Computed values

HSE06@PBE predicts that cubic PbZrSr2O6 (space group Fm-3m, no. 225) has a theoretical minimum direct band gap of 4.576 eV.
PBE+D3(BJ) gives Sb5AsSe3Te3 (space group P3m1) a density ρ of 6.473 g/cm^3, a ⟨dNN⟩ of 2.890 Å, a lattice parameter a of 4.134 Å, a lattice constant c of 22.59 Å and a d_avg (Sb site to first-shell neighbours) of 2.983 Å.
PBE gives In2Al2PSb3 (space group Pmm2) a formation enthalpy of -0.17 eV per atom.
PBEsol predicts that cubic GaSr2SbO6 (space group Fm-3m, no. 225) (-1% biaxial strain in the (110) plane) has a V/N of 12.1 Å3/atom.
LDA gives trigonal Pt4S3Se5 (space group P3m1, no. 156) (remark: doubtful: it includes the strain energy of another functional's geometry) a formation enthalpy of -0.43 eV per atom.
PBEsol predicts that rhombohedral Co2PI (space group R-3m, no. 166) has a formation enthalpy of -0.21 eV per atom.
PW91 predicts that fcc Ir (space group Fm-3m) has an average DOS within approximately ±0.2 eV of the Fermi level of 0.900 states/eV per atom and a Fermi-surface average of vF of 8.006 10⁵ m/s.
PBEsol predicts that cubic ErCu2Y (space group Fm-3m, no. 225) (on the lattice of YCu2In) has a magnetic moment of 0.63 μ_B/atom.
PBE predicts that trigonal Ga6P5As (space group P3m1, no. 156) has a hole effective mass mh* harmonically averaged over directions of 0.218 m0.
PBEsol predicts that trigonal Ca2SrF6 (space group P-3m1, no. 164) has a minimum optical phonon frequency ω_min at the Γ point (imaginary modes negative) of 95.86 cm-1 and a direction-averaged optical dielectric constant of 2.314.
PBE predicts that rhombohedral GaAl3S6 (space group R3, no. 146) (+2.25% uniaxial strain along [0001], other dimensions held) has a minimum optical phonon frequency ω_min at the Γ point (imaginary modes negative) of 100.4 cm-1, a direction-averaged optical dielectric constant of 8.108 and a directionally averaged long-wavelength refractive index of 2.848.
PBE predicts that monoclinic LuYLa2O6 (space group Pm, no. 6) has a lattice parameter a of 6.042 Å, a length of lattice vector b of 3.857 Å, a lattice constant c of 6.454 Å, a density ρ of 7.043 g/cm^3, a ⟨dNN⟩ of 2.287 Å and a lattice angle β of the conventional cell of 91.69 °.